Calculated properties

LaCN2Cl (P21/m) | optB88-vdW (remark: doubtful) | directionally averaged hole effective mass (harmonic mean) 4.535 mₑ
cubic LaAlO3, -1.2% biaxial strain in the (111) plane | rSCAN | directionally averaged hole effective mass (harmonic mean) 0.910 mₑ
InGaSe2, atomically thin sheet, +1.5% biaxial strain in its plane | rev-vdW-DF2 | directionally averaged hole effective mass (harmonic mean) 2.653 mₑ
GeSi2O6 (C2), -1.6% uniaxial strain along [001] | DFT (LDA) | directionally averaged hole effective mass (harmonic mean) 3.000 mₑ | E(ε) − E(0) 0.999 meV atom⁻¹ | uniaxial stress (tension positive) -1.713 GPa
HfWO5 (Pmn21) | DFT-PBE (remark: doubtful) | directionally averaged hole effective mass (harmonic mean) 1.694 mₑ
SbPO5 (C2/c, no. 15), +2.4% shear strain between [010] and [100] | DFT (LDA) (remark: doubtful) | directionally averaged hole effective mass (harmonic mean) 2.710 mₑ
LaLuIn2O6 (R32, no. 155) | DFT-PBEsol (remark: doubtful) | directionally averaged hole effective mass (harmonic mean) 1.282 mₑ
Te3Cl2 (P2_1/c, no. 14) | optB88-vdW (remark: doubtful) | directionally averaged hole effective mass (harmonic mean) 1.933 mₑ
Mg3CdZn2O6 (Cm), +1.5% uniaxial strain along [010] | DFT-PBEsol (remark: doubtful: the differences between the cells may be largely numerical noise or rounding) | directionally averaged hole effective mass (harmonic mean) 0.942 mₑ
In3Al5N8 (Cm, no. 8) | DFT-PBE | directionally averaged hole effective mass (harmonic mean) 0.621 mₑ
Mg2CdZn3Se6 (P3m1) | WC | directionally averaged hole effective mass (harmonic mean) 0.403 mₑ
laurite (RuS2), at 9 GPa | DFT-r2SCAN | directionally averaged hole effective mass (harmonic mean) 0.923 mₑ